Relaxed structures from a DFT study of interstitial O near the interface of amorphous HfO2 on monolayer MoS2

They can include metastable forms and reference structures, such as a clean host or a free molecule. Learned potentials proposed many of the starting structures, and made any amorphous part.

A periodic cell (H16Hf92Mo32O193S64, charge -2), relaxed in HSE06+D3(BJ):
397
Lattice="12.6898 10.9897 0 -12.6898 10.9897 0 0 0 19.6023" pbc="T T T"
S 1.367 1.33 1.549
S -3.384 4.068 1.536
S -0.21 4.07 1.541
S -4.993 6.828 1.523
S -1.798 6.815 1.509
S 1.373 6.825 1.536
S 7.695 6.831 1.517
S -9.726 9.588 1.542
S -6.575 9.574 1.547
S -3.386 9.586 1.529
S -0.196 9.586 1.511
S 2.963 9.589 1.548
S 9.3 9.597 1.549
S -8.17 12.33 1.54
S -4.991 12.323 1.492
S -1.782 12.337 1.534
S 7.693 12.323 1.533
S -6.585 15.07 1.523
S -3.381 15.061 1.517
S -0.199 15.065 1.535
S 6.108 15.068 1.542
S -1.795 17.808 1.507
S 1.38 17.817 1.537
S -0.198 20.574 1.516
S 2.941 4.077 1.566
S 4.509 6.845 1.569
S 6.109 9.583 1.564
S 1.375 12.325 1.552
S 4.523 12.327 1.56
S 10.891 12.329 1.558
S 2.948 15.065 1.575
S 4.516 17.832 1.572
Mo -3.399 5.915 3.049
Mo -1.786 8.656 3.034
Mo -3.397 11.42 3.033
Mo -4.983 14.152 3.041
Mo -3.398 16.899 3.038
Mo -1.786 19.641 3.041
Mo -0.216 0.406 3.081
Mo -1.801 3.174 3.087
Mo 1.362 3.157 3.098
Mo -6.568 5.916 3.074
Mo -0.216 5.91 3.065
Mo 2.945 5.911 3.094
Mo 6.119 5.91 3.062
Mo -8.151 8.67 3.093
Mo -4.984 8.658 3.06
Mo 1.37 8.658 3.065
Mo 4.533 8.665 3.101
Mo 7.701 8.653 3.065
Mo -9.743 11.41 3.09
Mo -6.565 11.411 3.057
Mo -0.215 11.402 3.074
Mo 2.944 11.41 3.101
Mo 6.116 11.411 3.091
Mo 9.285 11.418 3.074
Mo 1.363 14.149 3.103
Mo -8.151 14.157 3.082
Mo -1.801 14.167 3.07
Mo 4.538 14.155 3.099
Mo 7.706 14.158 3.065
Mo -0.213 16.902 3.061
Mo 2.95 16.903 3.097
Mo 1.375 19.648 3.066
S 1.351 1.317 4.621
S -3.4 4.096 4.604
S -0.22 4.097 4.619
S 2.96 4.077 4.634
S -4.973 6.835 4.598
S -1.82 6.832 4.572
S 1.36 6.832 4.616
S 4.547 6.818 4.624
S 7.716 6.818 4.591
S 9.308 9.548 4.563
S -9.743 9.575 4.624
S -6.551 9.588 4.617
S -3.379 9.572 4.555
S -0.215 9.559 4.583
S 2.938 9.569 4.63
S 6.133 9.572 4.632
S -8.14 12.324 4.618
S -4.972 12.319 4.565
S -1.829 12.327 4.598
S 1.341 12.308 4.628
S 4.535 12.323 4.638
S 7.701 12.336 4.615
S 10.866 12.319 4.615
S -6.549 15.072 4.596
S -3.407 15.077 4.589
S -0.229 15.09 4.614
S 2.957 15.073 4.642
S 6.136 15.08 4.613
S -1.82 17.81 4.574
S 1.362 17.821 4.616
S 4.548 17.822 4.625
S -0.21 20.54 4.588
H 9.046 10.057 6.68
H -3.461 10.228 6.679
H -1.41 7.469 6.877
O -5.295 13.683 6.901
H -1.327 18.354 6.983
H -3.699 3.376 7.155
O -0.789 10.634 7.226
O -10.314 12.986 7.23
O 2.554 12.998 7.184
O -0.415 13.501 7.201
H -4.353 13.726 7.178
O -0.704 2.568 7.344
H 6.193 5.492 7.312
O -0.562 7.53 7.324
O 11.881 10.643 7.265
O 9.127 10.744 7.344
O -3.468 10.889 7.375
O -0.455 18.496 7.362
O 6.651 6.327 7.478
H 6.37 16.408 7.477
O 1.454 4.774 7.574
O -5.97 6.316 7.588
O 3.51 6.705 7.595
Hf 10.69 12.146 7.55
Hf -1.895 12.306 7.637
O 1.688 15.768 7.604
O 3.658 17.658 7.599
O -7.653 15.023 7.74
O -8.412 9.795 7.836
O 4.294 9.797 7.819
O 5.384 14.869 7.754
O 8.902 13.756 7.9
O -10.81 9.759 7.963
O 1.885 9.793 7.98
O 5.186 12.052 8.249
O -3.092 13.821 8.153
Hf 3.674 15.768 8.248
Hf 0.964 2.851 8.347
Hf 3.394 4.859 8.311
O -1.769 5.015 8.336
Hf -9.683 11.482 8.321
Hf 3.109 11.501 8.317
O -7.665 12.084 8.273
Hf 1.14 13.862 8.282
Hf -0.091 9.314 8.383
O -1.508 16.053 8.381
Hf -0.049 20.276 8.429
O 7.554 8.939 8.488
O -5.147 9.028 8.464
Hf -6.413 13.696 8.492
Hf 0 5.845 8.563
Hf 0.221 16.837 8.597
Hf -9.417 8.223 8.668
Hf 3.194 8.271 8.65
Hf 6.59 13.549 8.651
Hf 5.972 10.172 8.849
Hf -6.732 10.268 8.842
O 1.245 7.517 9.082
O 1.324 18.541 9.117
Hf 7.205 6.957 9.208
O 0.971 1.117 9.32
Hf -5.506 7.136 9.271
O 7.492 11.622 9.256
O -5.227 11.651 9.263
O 1.103 12.152 9.292
O -2.02 8.8 9.387
Hf 9.084 10.016 9.41
Hf -3.58 10.113 9.388
O 10.443 11.675 9.445
O -3.568 17.411 9.351
O -1.986 19.812 9.385
O -3.644 6.41 9.478
O -2.074 11.6 9.519
O 3.084 14.216 9.527
Hf -3.036 15.311 9.463
O -5.217 15.384 9.487
O 2.863 3.255 9.598
Hf -3.119 4.393 9.643
O -7.414 8.091 9.6
O 5.28 8.069 9.556
O 7.467 15.321 9.574
O 0.474 4.284 9.86
O 0.759 15.249 9.975
O 3.645 16.616 10.116
O 3.634 5.589 10.204
O 0.41 9.745 10.349
O -9.588 11.161 10.332
O 3.166 11.165 10.325
O 0.422 20.695 10.382
O -0.524 6.557 10.467
O 5.937 13.501 10.52
O -0.468 17.536 10.456
O -1.611 3.179 10.604
O -6.746 13.556 10.554
O -1.495 14.178 10.573
O 3.044 8.315 10.769
O -4.264 8.566 10.835
O 5.776 10.548 10.779
O -6.965 10.602 10.767
O 3.065 19.288 10.821
Hf -2.501 7.356 10.928
O 8.461 8.51 10.854
Hf -2.479 18.289 10.901
O 6.482 6.199 11.044
O 8.54 13.6 11.034
O -6.206 6.224 11.062
O -4.11 13.674 11.063
Hf 0.838 7.983 11.162
Hf -11.546 11.508 11.21
Hf 1.154 11.526 11.174
Hf 0.878 18.929 11.218
Hf 4.626 6.99 11.278
O 8.86 10.902 11.316
O -3.801 10.952 11.305
Hf 10.286 12.533 11.323
Hf -2.374 12.581 11.306
Hf 4.606 17.923 11.345
O -2.444 5.339 11.388
Hf 7.088 12.038 11.422
Hf -5.597 12.081 11.35
Hf 2.811 15.032 11.354
O -2.42 16.318 11.368
Hf 2.971 3.984 11.479
Hf -5.801 15.134 11.496
Hf 6.794 15.142 11.541
Hf -0.506 4.674 11.635
Hf -0.502 15.674 11.616
Hf -8.681 10.177 11.85
Hf 4.02 10.186 11.854
O 1.497 5.362 11.981
O 1.486 16.528 11.982
O 1.785 2.299 12.114
O -1.071 8.285 12.118
O 1.775 13.316 12.07
O -1.074 19.234 12.119
O -0.664 0.766 12.218
O -0.628 11.781 12.22
O 4.826 15.347 12.213
O 4.906 4.261 12.295
O -7.457 8.603 12.479
O 5.226 8.597 12.486
O 2.05 10.249 12.475
O -10.642 10.25 12.513
Hf -4.419 9.334 12.741
Hf 8.265 9.295 12.754
O -4.537 4.692 13.018
O -3.42 7.416 12.976
O 1.504 7.88 13.012
O 4.532 11.61 13.045
O -5.82 13.414 13.05
O 6.827 13.434 13.031
O -4.5 15.686 13.048
O -3.421 18.39 13.002
O 3.758 6.55 13.125
O -5.585 10.881 13.118
O -8.198 11.581 13.088
O 1.497 18.902 13.08
O 7.131 10.883 13.18
O 3.762 17.575 13.216
O -2.854 12.696 13.305
O 9.794 12.684 13.303
O -0.389 3.587 13.377
O -0.366 14.619 13.369
O -2.731 9.848 13.525
O 9.946 9.845 13.529
O -0.497 6.164 13.643
O 2.752 15.053 13.634
O 2.803 4.019 13.697
O -0.487 17.185 13.721
Hf 1.798 6.077 13.969
Hf -1.635 7.961 14.041
Hf 1.763 17.085 14.014
Hf -1.643 18.954 14.042
Hf 1.321 2.607 14.144
Hf -1.494 11.36 14.123
Hf 11.174 11.358 14.144
Hf 1.319 13.611 14.121
O -6.673 6.001 14.202
O 6.034 5.977 14.205
Hf 5.019 7.747 14.326
Hf -7.631 7.819 14.341
Hf -4.143 14.016 14.258
Hf 8.533 14.029 14.26
Hf 4.665 4.476 14.423
Hf -4.631 6.308 14.382
O -5.478 8.342 14.391
O 7.187 8.333 14.396
Hf 1.604 9.457 14.363
Hf -6.779 11.893 14.402
Hf 5.893 11.907 14.426
Hf 4.605 15.519 14.401
Hf -4.623 17.283 14.401
Hf 1.597 20.46 14.412
O -0.427 9.592 14.533
O -0.441 20.598 14.54
O -10.994 11.54 14.69
O 1.704 11.535 14.65
O 3.561 9.112 14.819
O -9.139 9.106 14.864
O -2.683 6.199 15.12
O -7.882 13.506 15.131
O 4.788 13.543 15.093
Hf -1.114 4.797 15.157
Hf -1.119 15.794 15.201
O -2.675 17.205 15.159
O 0.948 4.571 15.311
O -0.232 12.764 15.335
O 0.934 15.555 15.334
O -0.244 1.774 15.351
O -2.504 3.297 15.44
O 1.366 7.541 15.359
O 1.341 18.543 15.417
O -4.862 4.557 15.495
O 3.461 5.85 15.456
O -5.147 12.791 15.53
O 7.528 12.803 15.518
O -2.491 14.282 15.457
O -4.852 15.535 15.518
O 3.39 16.777 15.51
O -6.954 10.291 15.624
O 5.708 10.334 15.659
O -2.485 11.535 15.806
O 10.188 11.549 15.821
O -2.729 8.725 15.873
O 9.964 8.736 15.893
O 2.268 2.6 16.109
O 2.273 13.596 16.085
O -0.69 6.545 16.417
O -7.44 7.823 16.38
O 5.244 7.833 16.355
O -4.832 6.959 16.47
O 7.851 6.963 16.489
O -0.691 17.497 16.52
Hf -5.61 8.929 16.581
Hf 7.068 8.925 16.564
O 1.655 9.685 16.625
O -7.389 15.511 16.596
O 5.294 15.521 16.587
O -11.044 9.692 16.675
Hf -11.402 11.726 16.728
Hf 1.297 11.721 16.691
Hf 3.898 9.527 16.827
Hf -8.797 9.516 16.861
Hf -1.461 2.105 17.029
Hf -1.447 13.079 17.023
O -0.847 4.091 17.142
Hf -2.5 7.129 17.1
Hf -8.442 13.459 17.082
Hf 4.245 13.475 17.059
Hf -2.503 18.132 17.128
Hf 0.839 7.736 17.226
O -4.595 10.541 17.167
O 8.083 10.54 17.165
O -0.84 15.054 17.172
Hf 1.232 3.996 17.28
Hf -5.481 5.089 17.309
Hf -2.41 10.199 17.338
O -9.339 11.535 17.298
O 3.353 11.537 17.267
Hf 1.237 14.977 17.29
Hf -5.476 16.076 17.324
Hf 0.833 18.716 17.281
Hf 3.812 5.998 17.428
Hf 10.271 10.205 17.358
O -0.599 11.124 17.4
O 12.075 11.144 17.42
Hf -4.925 12.563 17.491
Hf 7.755 12.561 17.482
Hf 3.808 16.973 17.454
O 1.642 5.933 17.835
O 3.067 7.925 17.785
O 3.07 18.908 17.817
O -1.054 8.47 17.922
O -6.875 12.565 17.901
O 5.809 12.585 17.888
O 1.651 16.907 17.881
O -1.059 19.485 17.943
O 0.555 2.235 18.014
O 3.258 4.013 18.028
O 0.58 13.199 17.999
O 3.263 14.981 18.045
O -7.038 9.518 18.128
O 5.645 9.478 18.129
O -4.866 14.44 18.142
O 7.831 14.443 18.119
O -3.509 5.672 18.213
O -2.93 12.279 18.179
O 9.745 12.291 18.189
O -3.51 16.662 18.226
O -3.692 8.528 18.25
O 8.998 8.541 18.276
H -6.865 10.415 18.444
O -7.006 6.08 18.52
O 5.673 6.104 18.506
H 5.83 10.356 18.483
H -3.142 4.881 18.614
H -3.137 15.875 18.629
H 5.834 6.891 19.032
H -6.841 6.84 19.08
H -3.788 8.422 19.197
H 8.89 8.421 19.219
